Calculated properties

a bilayer of MoSSe (Se-Mo-S from the bottom) on MoSSe (S-Mo-Se from the bottom) sliding from AbA BcB to AbA CaC stacking (under a vertical pressure of 8 GPa, sites lettered from the bottom, anions in capitals) was studied in r2SCAN+rVV10 (remark: not checked against measurements), where its peak interlayer shear stress equals 1665 MPa, its 2D elastic constant C11 of one layer equals 132.2 N/m and its 2D elastic constant C12 of one layer equals 31.5 N/m.

Within B3LYP-D4/C-PCM, the first transition state in the aqueous cleavage of the Si-C bond of Si(OSiH3)2(OH)-CH3 (a cluster model of a low-k organosilicate) by water (helped by ethylenediamine) (3 further explicit waters, etchant at 1 mol/L, associative path; at this point: Si-O forms and H transfer) is found to have a Si-C distance (bond to the leaving group) of 1.863 Å, a magnitude of the imaginary frequency of 633 cm-1, a Si-O distance (forming bond) of 2.193 Å and an angle between the forming bond and the bond to the leaving group of 84 degrees.

A Ti(In)-N(O) pair in bixbyite diindium trioxide (charge +3, spin 1/2, on the In site with 6 O at a mean 2.19 Å, about C1 symmetry, nucleus: O with 4 In at 2.09 to 2.30 Å, 3.24 Å from the atom with the most spin) was studied in PBEsol on HSE06 geometries, where its isotropic ¹⁷O hyperfine coupling a equals -1.99 MHz, its axial ¹⁷O hyperfine coupling b (A∥ = a + 2b) equals -2.58 MHz, its quadrupole coupling eQVzz/h of ¹⁷O equals -1.86 MHz and its net spin on the atom (in its Voronoi cell) equals 0.015 electrons.

The etch step *Ru + *F → RuF(g) (the Ru is an adatom, and takes F from the terrace) on RuAl(110) with 1.0 F per nm² on its terrace (1.00 nm² cell) was studied in rev-vdW-DF2//r2SCAN+rVV10 (remark: not checked against measurements; its electronic state is in doubt; r2SCAN+rVV10's magnetism here may be an artefact), where its activation barrier equals 0.17 eV and its reverse barrier (from the adsorbed products) equals 0.50 eV.

Within r2SCAN+rVV10, antipolar orthorhombic (Pbca) HfO2 with Sc on 6.25% of the cation sites and compensating vacancies on 1.56% of the O sites (clamped to the polar phase's (001) plane at -2% biaxial strain, in its own lowest orientation, one quasi-random Hf30Sc2O63 cell) (remark: not checked against measurements) is found to have a shortest edge of the pseudocubic cell of 4.918 Å, a middle edge of the pseudocubic cell of 5.120 Å and a longest edge of the pseudocubic cell of 5.225 Å.

Within r2SCAN meta-GGA, an O atom (bonded to 1 In and 2 Ga; 3.14 Å from the defect) at an O vacancy (charge +2; the missing O was bonded to 1 In, 2 Ga and 1 Zn; nearest metals In at 2.0 Å, Ga at 2.0 Å, Zn at 2.2 Å, Ga at 2.4 Å and Ga at 3.4 Å) in amorphous phase of In-Ga-Zn-O with 2:3:1 cation stoichiometry (remark: such values missed their lab check; a learned potential made the glass; includes a lasting rearrangement of the glass) is found to have a quadrupole coupling C_Q of ¹⁷O of 5.84 MHz and a field-gradient asymmetry η of 0.65.

monoclinic HfO2, space group P21/c, with Y on 6.25% and P on 6.25% of cation sites (fully relaxed, single Hf28Y2P2O64 SQS) was studied in DFT (PBEsol) (remark: not checked against measurements), where its calculated band gap (counting any defect levels) equals 3.84 eV.

thermal ALD of ZrSi2 on Si-terminated ZrSi2(021) (axes c < a < b) from ZrCpCl3, then SiH3N(CH3)2 (doses: 10 Pa for 2 s then 100 Pa for 10 s, with 5 s purges) was studied in a mean-field microkinetic model on r2SCAN+rVV10//rev-vdW-DF2 (worse than guessing on published processes) (remark: this model missed its lab check; the model has no sink for the precursor's carbon, so any that stays limits growth; saturation is unsure, as dense layers rebuild the surface; no growth of ZrSi2, with solid Si3N4 favoured; that may be false, as this functional puts deposition too far uphill), where its net Si growth per cycle (100 °C) equals 0.00 atoms/nm², its net Zr growth per cycle (100 °C) equals 0.00 atoms/nm², its net Si growth per cycle (200 °C) equals 0.00 atoms/nm², its net Zr growth per cycle (200 °C) equals 0.00 atoms/nm², its net Si growth per cycle (300 °C) equals 0.00 atoms/nm² and its net Zr growth per cycle (300 °C) equals 0.00 atoms/nm².

The reaction Si-O + CH3OH → Si-OCH3 + H-O of one molecule with one Si-O bond in amorphous silicon oxycarbide with 9% C and no H (modelled as Si42C10O64) (at one 1.67 Å bond picked for a low transition state, with the attacked Si bonded to 4 O, and the leaving O to 2 Si at an angle of 158° to the bond) was studied in transition-state theory on r2SCAN+rVV10 (remark: not checked against measurements; the glass is a bond-switching model; other bonds change too; no tunnelling or back reaction), where its log10 of the rate per bond in s⁻¹ (in equilibrium with the gas at 1 bar, 400 °C) equals 7.8 and its log10 of the rate per bond in s⁻¹ (in equilibrium with the gas at 1 bar, 900 °C) equals 6.6.

A Co(Sb) center in tellurantimony (diantimony tritelluride) was studied in r2SCAN+rVV10 with HSE06 band edges (remark: an unsure finite-size correction; spin-orbit coupling matters here, and is left out; less sure for a partly filled d or f shell; a charge may not be stable; this method missed its lab check), where its transition level above valence band (-1/-2) equals 0.17 eV and its transition level below conduction band (-1/-2) equals 0.26 eV.

The reaction AlCH3(g) → AlCH3* (adsorption of a growth species) on 2×2-reconstructed InN(0001) surface with N adatoms and H coverage (1.30 nm² surface cell) was studied in r2SCAN+rVV10 (remark: not checked against measurements; a bond of the slab itself opens), where its adsorption energy (negative if bound) equals -3.55 eV.

Within r2SCAN meta-GGA, α-Ga2O3 (R-3c) doped with Sn on 6.25% of the Ga sites (2.6×10²¹ cm⁻³) (neutral dopants on a regular lattice, r2SCAN cell of the dopant-free crystal, SOC off) (remark: the same calculation in HSE06 missed its lab check) is found to have a Fermi level above the valence band edge of 5.088 eV, an optical effective mass of the electrons of 0.554 m_e and a unscreened plasma energy of 2.54 eV.

A Zn atom (bonded to 4 O; to 5 O without the defect; 3.09 Å from the defect) at an O vacancy (charge +2; the missing O was bonded to 1 In and 3 Zn; nearest metals Zn at 2.0 Å, Zn at 2.0 Å, In at 2.4 Å, Zn at 2.5 Å and Zn at 2.9 Å) in amorphous phase of In-Ga-Zn-O with 1:3:6 cation stoichiometry was studied in LAK on r2SCAN geometries (remark: such values missed their lab check; a learned potential made the glass), where its quadrupole coupling C_Q of ⁶⁷Zn equals 31.0 MHz.

Within binary-encounter-Bethe (BEB) theory on Hartree-Fock orbitals with an ωB97M-V threshold, gaseous MoI (name: molybdenum monoiodide) (remark: not checked against measurements; its ionization threshold is unsure) is found to have a total electron-impact ionization cross section at 8 eV of 0.0184 Å² and a total electron-impact ionization cross section at 10 eV of 0.849 Å².

Within RPBE, a single Ni adatom at an A step (with a square microfacet) of Cu(111) is found to have an energy at the step's foot relative to the terrace of -0.728 eV.

Within optB88-vdW//rev-vdW-DF2, CHCHCHCH* → CHCHCH* + CH* on Al-terminated Ni2Al3(10-11) (remark: the same calculation in rev-vdW-DF2 missed its lab check) is found to have an activation barrier from the adsorbed reactant of 0.91 eV.

Within r2SCAN ΔSCF on r2SCAN+rVV10 geometries, a C atom (in C11H19O2; bonded to 4 C; one of 2 alike) of reacted 2,2,6,6-tetramethyl-3,5-heptanedione (enol) (split into C11H19O2 (on Mo) and H (on O)) on p(2×1)-O/Mo(110) (0.5 ML, threefold hollow) (0.55 nm⁻² coverage) (remark: not checked against measurements; other products may be lower) is found to have a core-level C 1s binding-energy shift (relative to C bonded to 4 C in gaseous Hthd, a mean over 2 such atoms, after adding the adsorbate-free surface's work function) of -0.27 eV, an initial-state part of the C 1s shift (relative to C bonded to 4 C in gaseous Hthd, a mean over 2 such atoms, after adding the adsorbate-free surface's work function) of 1.44 eV and a final-state (screening) part of the C 1s shift (relative to C bonded to 4 C in gaseous Hthd, a mean over 2 such atoms, after adding the adsorbate-free surface's work function) of -1.71 eV.

The 48 In atoms in amorphous In-Ga oxide (In:Ga = 2:1) (defect-free, quenched sample 3) was studied in r2SCAN meta-GGA (remark: not checked against measurements; a learned potential made the glass), where its mean initial-state In 1s binding-energy shift (of the 17 bonded to 5 O, relative to the mean of all) equals 0.09 eV and its mean initial-state In 1s binding-energy shift (of the 30 bonded to 6 O, relative to the mean of all) equals -0.05 eV.

The reaction O-Mn(EtCp)* + H2O + H2O → O-Mn(OH)* + EtCpH + H2O (co-reactant's ligand exchange; following O-H* + Mn(EtCp)2 → O-Mn(EtCp)* + EtCpH; the grafted Mn is bonded to one O and one OH of the surface) on OH-terminated α-cristobalite SiO2(101), 4.9 single SiOH/nm² (1.63 nm² surface cell) was studied in HSE06-D3(BJ)//r2SCAN+rVV10 (remark: not checked against measurements), where its co-adsorption energy of both molecules before reaction (negative if bound) equals -1.67 eV, its reaction energy (from the separated reactants to the separated products) equals 0.32 eV, its reaction energy (from the separated reactants to the adsorbed products, before desorption) equals -1.50 eV and its desorption energy of both gaseous products equals 1.82 eV.

the fcc Cu(111) / 7 atomic planes of N-terminated rock-salt TaN(111) / fcc Cu(111) junction (listed from the bottom up, matched at 13:9:13 surface cells, strained by up to 1.5%, each crystal's close-packed rows turned from the last one's by 14° then 14°, the two leads aligned) was studied in r2SCAN meta-GGA (remark: an idealized interface; a layer is distorted or partly rebuilt), where its net Bader charge per area of the lower Cu equals -2.0 e/nm², its net Bader charge per area of the TaN equals 3.1 e/nm² and its net Bader charge per area of the upper Cu equals -1.2 e/nm².

A Re(Al) center in InAlP2 (P-4m2, no. 115) was studied in r2SCAN with HSE06 band edges (remark: spin-orbit coupling matters here, and is left out; less sure for a partly filled d or f shell), where its transition level above valence band (+2/+1) equals 0.33 eV, its transition level below conduction band (+2/+1) equals 1.94 eV, its transition level above valence band (+1/0) equals 0.78 eV, its transition level below conduction band (+1/0) equals 1.49 eV, its transition level above valence band (0/-1) equals 1.82 eV and its transition level below conduction band (0/-1) equals 0.44 eV.

The band of the antisymmetric deformation of CH3 bonded to C (mixed with the antisymmetric deformation of CH3 bonded to O; 4 modes per cell) at the reacting site after the step Si-H* + Hf(MeCp)2Me(OMe) → Si-Hf(MeCp)2(OMe)* + CH4 on Si(100)-(2×1), with one H on each dimer atom (1.2 nm² cell) was studied in DFT (PBEsol) (remark: not checked against measurements; the product may have lower forms), where its infrared intensity (per cell, field normal to the surface) equals 9.5 km/mol.

A C atom (in a molecule with no bond to the surface; bonded to 2 H, O and C) of intact adsorbed SiMe3(OEt) on Ru(0001) surface with a 1/4 ML p(2×2) oxygen adlayer in hcp hollow sites (0.99 nm⁻² coverage) was studied in RPBE ΔSCF on r2SCAN+rVV10 geometries (remark: its lab check passed, but had no case like this), where its core-level C 1s binding energy (from the Fermi level, calibrated to one measured line) equals 286.29 eV.

Within r2SCAN+rVV10, an O dangling bond (backed by three Hf) with added H near the interface of amorphous HfO2 on monolayer WS2 (1.9 Å into the a-HfO2 from interface 1) (remark: one site in one model; a lower structure may be missing; not checked against measurements) is found to have a binding energy (positive if bound) relative to a free H atom (Fermi level at the VBM of monolayer WS2) of 4.22 eV, a binding energy (positive if bound) relative to a free H atom (Fermi level at mid-gap of monolayer WS2) of 3.37 eV and a binding energy (positive if bound) relative to a free H atom (Fermi level at the CBM of monolayer WS2) of 2.51 eV.